{"compound": "SrGaAl2Si", "space_group": "P-3m1", "system": "(11-20) face, 8.4 Å slab", "method": "DFT (r2SCAN)", "remark": "doubtful: it includes the strain energy of another functional's geometry", "surface energy per unit area [J m⁻²]": 0.9}
{"compound": "PbSnSTe", "space_group": "R3m", "system": "(11-20) face, 4.4 Å slab", "method": "DFT (PBE)", "surface energy per unit area [J m⁻²]": 0.1}
{"compound": "cubic titanium hydride", "system": "(111) face, 15.3 Å slab", "method": "DFT-LDA", "remark": "doubtful: it includes the strain energy of another functional's geometry", "surface energy per unit area [J m⁻²]": 1.8}
{"compound": "TiGeSi", "space_group": "C2/c", "system": "(010) surface, 8.3 Å film", "method": "DFT (r2SCAN)", "remark": "doubtful: it includes the strain energy of another functional's geometry", "surface energy per unit area [J m⁻²]": 1.5}